First-principles data

compound	symmetry	case	method	remark	surface energy σ [J m-2]
monoclinic K<sub>2</sub>HOBr(1 0 0) slab	P2<sub>1</sub>/m	t<sub>film</sub> = 19.0 Å	PET-MAD-S 1.6 (machine-learned potential)	-	0.22
zinc-blende aluminium arsenide(1 1 0) slab	F-43m	t<sub>film</sub> = 4.0 Å	r²SCAN	-	0.69
orthorhombic Hf<sub>2</sub>MoZn<sub>2</sub>(1 0 0) slab	Cmmm	t<sub>film</sub> = 7.3 Å	HSE	doubtful: it includes the strain energy of another functional's geometry	1.93
Ga2PSb	Cm	(010) surface, 6.1 Å film	MACE-MPA-0+D3(BJ) (machine-learned potential)	-	0.75
hexagonal CaNiSi<sub>2</sub>(11-20) slab	P6<sub>3</sub>/mmc	t<sub>film</sub> = 9.6 Å	HISS	doubtful: it includes the strain energy of another functional's geometry	1.16
CaIrGaAl	R3m	(11-20) surface, 17.1 Å film	vdW-DF-cx	doubtful: it includes the strain energy of another functional's geometry	1.51
tetragonal Y<sub>2</sub>Pt<sub>2</sub>In(1 0 0) slab	P4/mbm	t<sub>film</sub> = 3.8 Å	r2SCAN+SOC	-	1.41
tetragonal Hf<sub>2</sub>NiSi<sub>2</sub>(1 0 0) slab	P4/mbm	t<sub>film</sub> = 9.2 Å	HISS	doubtful: it includes the strain energy of another functional's geometry	2.28
orthorhombic Lu<sub>2</sub>TiO<sub>5</sub>(0 0 1) slab	Cmcm	t<sub>film</sub> = 10.3 Å	HSE	-	1.42
FePt8	I4/mmm	(110) surface, 11.7 Å film	r²SCAN	-	1.96
LaAg2Al2	I4/mmm	(100) surface, 4.5 Å film	r²SCAN	-	1.18
orthorhombic TiWSi(0 0 1) slab	Pnma	t<sub>film</sub> = 8.0 Å	HSE	doubtful: it includes the strain energy of another functional's geometry	2.76
monoclinic CuCd<sub>2</sub>GaS<sub>4</sub>(0 1 0) slab	Cm	t<sub>film</sub> = 9.7 Å	r²SCAN	-	0.36
orthorhombic Pt<sub>3</sub>Sn<sub>2</sub>(0 0 1) slab	Pnma	t<sub>film</sub> = 8.8 Å	HSE	doubtful: it includes the strain energy of another functional's geometry	0.92
tetragonal CaPt<sub>2</sub>GaSn(1 0 0) slab	P4/nmm	t<sub>film</sub> = 8.5 Å	r²SCAN	-	0.93
CsIF	I4/mmm	(110) surface, 6.2 Å film	HSE	-	0.05
L12 TiIr<sub>3</sub>(3 1 1) slab	Pm-3m	t<sub>film</sub> = 3.5 Å	GGA-PBEsol	-	3.36
monoclinic CsI<sub>4</sub>(0 0 1) slab	P2<sub>1</sub>/c	t<sub>film</sub> = 10.2 Å	PET-MAD-S 1.6 (machine-learned potential)	-	0.09
tetragonal ScZr<sub>3</sub>Cu<sub>4</sub>(1 1 0) slab	P4/mmm	t<sub>film</sub> = 11.3 Å	LDA (VWN)	doubtful: it includes the strain energy of another functional's geometry	1.76
hexagonal ZnWN<sub>2</sub>(11-20) slab	P6<sub>3</sub>/mmc	t<sub>film</sub> = 7.2 Å	DFT-LDA	doubtful: it includes the strain energy of another functional's geometry	3.31
orthorhombic La<sub>2</sub>RuFeSi<sub>4</sub>(0 1 0) slab	Amm2	t<sub>film</sub> = 10.5 Å	r²SCAN	doubtful	1.50
orthorhombic Ag<sub>2</sub>HgGeSe<sub>2</sub>Te<sub>2</sub>(1 1 0) slab	Fmm2	t<sub>film</sub> = 9.2 Å	r²SCAN	-	0.27
rutile-type iridium(IV) oxide(1 0 1) slab	-	t<sub>film</sub> = 12.9 Å	r2SCAN+D3(BJ)	-	2.24
WMo9	P4/mmm	(110) surface, 8.9 Å film	PET-OMat-S (machine-learned potential)	-	2.82